Calculated properties

DFT (r2SCAN) gives the (100) surface of Cu2Sb-type MnAlGe (P4/nmm) (9.6 Å film) (remark: doubtful: it includes the strain energy of another functional's geometry) a surface energy σ of 1.4 J m-2.
WC predicts that MoWTa (010) (Amm2) (4.5 Å thick layer) (remark: doubtful: it includes the strain energy of another functional's geometry) has a surface energy σ of 3.3 J m-2.
rev-vdW-DF2 predicts that the (001) surface of HfTa2C3 (Cmcm) (4.5 Å film) (remark: doubtful: it includes the strain energy of another functional's geometry) has a surface energy σ of 2.2 J m-2.
DFT (PBE) gives TiGeSi (100) (Fdd2) (6.1 Å thick layer) (remark: doubtful: it includes the strain energy of another functional's geometry) a surface energy σ of 1.8 J m-2.
BLYP gives the (110) surface of Fe4Co (I4/m) (13.5 Å film) (remark: doubtful: it includes the strain energy of another functional's geometry) a surface energy σ of 2.1 J m-2.
DFT (PBEsol) predicts that L12 NiFe3 (111) (Pm-3m) (8.3 Å thick layer) (remark: doubtful: it includes the strain energy of another functional's geometry) has a surface energy σ of 2.5 J m-2.
MACE-MPA-0 (machine-learned potential) predicts that NiAs-type CrSb (11-20) (P63/mmc) (7.9 Å thick layer) has a surface energy σ of 1.0 J m-2.
DFT (LDA) gives ordered Ge0.5Si0.5O2 (100) (P-421m) (6.5 Å thick layer) (remark: doubtful: it includes the strain energy of another functional's geometry) a surface energy σ of 1.5 J m-2.